We ran rev-vdW-DF2 on SnPt3S8 (space group C2/m, #12) (under biaxial strain of -1.2% in the (100) plane) and found that its calculated bandgap is 0.6 eV.
When GdNi2P2 (space group I4/mmm, #139) is calculated with SevenNet-l3i5 (machine-learned potential), the E_f is -1.0 eV atom⁻¹.
When Sr2In2O2S3 (space group C2/m, #12) is calculated with MACE-MPA-0 (machine-learned potential), the volume is 22 Å3/atom.
We ran PET-OMat-S (machine-learned potential) on Cu3PtZn (space group C2/c) (remark: without LO-TO splitting) and found that its highest Γ-point phonon frequency is 230 1/cm.
We ran LDA+SOC on CaLa3Se4 (space group Cmmm) (remark: doubtful: it includes the strain energy of another functional's geometry) and found that its E_f is -2.0 eV atom⁻¹.
When Cd2CoSn (space group P63/mmc, #194) is calculated with GGA-PBEsol, the average DOS within approximately ±0.2 eV of the Fermi level is 0.358 states/eV per atom.
When SbAlPAs (space group I41md) is calculated with PET-MAD-S 1.6 (machine-learned potential), the volume is 20 Å3/atom.
We ran r²SCAN on YbHg2P2 (space group P-3m1, #164) and found that its lowest optical-branch frequency at the BZ center (negative for an imaginary mode) is 47.98 1/cm.